DFT results

crystal & space group & system & theory & remark & result \\
\hline
orthorhombic PdAuPb & Cmcm & - & DFT (r2SCAN) & - & formation energy per atom -0.17 eV per atom \\
hexagonal Zr$_{2}$RuGa$_{3}$ & P6$_{3}$/mmc & - & DFT (r2SCAN) & - & density 8.17 g/cm3; ΔE vs. competing phases 26 meV atom⁻¹; cohesive energy E$_{c}$ 5.02 eV per atom; DOS at E$_{F}$ 0.53 per eV per atom \\
trigonal Bi$_{2}$InO$_{6}$ & P321 & - & r²SCAN+rVV10 & - & formation energy per atom -1.25 eV per atom \\
tetragonal Y$_{2}$CoAl$_{4}$Ge$_{2}$ & I4/mmm & - & DFT (r2SCAN) & - & net magnetic moment μ 0.00 μB per atom \\
cubic ZrCo$_{4}$Al & F-43m & - & DFT (r2SCAN) & - & formation energy per atom -0.26 eV per atom \\
CaGeO$_{3}$ wollastonite & - & substitutional Co impurity at the Ge site (CoGe) & the study of a defect (r²SCAN, against HSE06's band edges) & - & defect formation energy at mid-gap under the most favorable growth conditions 1.30 eV \\
orthorhombic SrNiIr & Imma & - & r²SCAN+rVV10 & - & V/N 17.6 Å^3/atom \\
HoBiTe3 & R3m & - & r²SCAN+rVV10 & - & shear modulus G 20 GPa; tensile modulus 49 GPa \\
β-Ca$_{3}$Al$_{2}$N$_{4}$ & - & - & HSE06 with spin-orbit coupling & - & calculated E$_{gap}$ 3.75 eV \\
AgHg2BS4 & I-42m & (001) surface & DFT (r2SCAN) & - & surface formation energy 0.23 J/m² \\
orthorhombic MoAl$_{2}$ & Cmcm & (131)-oriented surface & DFT (r2SCAN) & - & surface formation energy 2.06 J/m² \\
trigonal Bi$_{4}$MgTe$_{7}$ & P-3m1 & - & optB86b-vdW & - & V/N 33.4 Å^3/atom \\
orthorhombic CaCrO$_{3}$ & Pnma & - & r²SCAN+U & - & V/N 10.5 Å^3/atom \\
α-NaFeO2-type SrHfN$_{2}$ & - & - & G0W0 with the Wannier-Mott model (from r²SCAN) & estimated for the indirect exciton, with the direct one at 1.78 eV, and with the binding by the Wannier-Mott model & calculated optical band gap (G0W0-BSE) 1.13 eV \\
orthorhombic YNiO$_{3}$ & Pnma & (121)-oriented surface & DFT (r2SCAN) & - & E$_{vac}$ − E$_{F}$ 5.91 eV \\
γ-Ca$_{2}$GeO$_{4}$ & - & ion: H, by: interstitial, directions: 1 & a search for hops corrected in HSE06 (with a learned potential, which alone relaxed some or all structures) & - & HSE06 migration barrier of interstitial H along the lowest-energy path 0.39 eV \\
rhombohedral HfZr$_{3}$N$_{4}$ & R-3m & (01-18)-oriented surface & DFT (PBEsol) & - & surface formation energy 1.63 J/m² \\
orthorhombic NbPtGe & Pnma & neutral vacant Nb site (VNb) & DFT (r2SCAN) & - & net magnetic moment of the vacancy supercell relative to the pristine supercell 0.00 μB \\
orthorhombic InAlN$_{2}$ & Pmc2$_{1}$ & interstitial C atom ($\mathrm{C_{i}}$) & r²SCAN, against HSE06's band edges & - & donor ionization energy ΔE$_{D}$ from the conduction band edge 0.20 eV \\
BC18O2F15 & P-1 & - & r²SCAN+rVV10 & - & STH level depth 0.56 eV; STH binding energy 0.273 eV \\
B$_{2}$GeTa$_{4}$W(001) surface & #140 & - & DFT (r2SCAN) & - & non-dissociative H$_{2}$O adsorption energy with the r2SCAN functional -0.98 eV \\
rhombohedral Ga$_{3}$O$_{3}$(AsO$_{4}$) & R3m & - & hybrid DFT (HSE06) & - & calculated E$_{gap}$ 4.60 eV \\
Ba4Nb4O11 & P4/mmm & (113) surface & DFT (r2SCAN) & - & surface formation energy 1.41 J/m² \\
tetragonal Sr$_{4}$Zr$_{3}$TiO$_{12}$ & I4mm & - & r²SCAN+rVV10 & - & net magnetic moment μ 0.00 μB per atom \\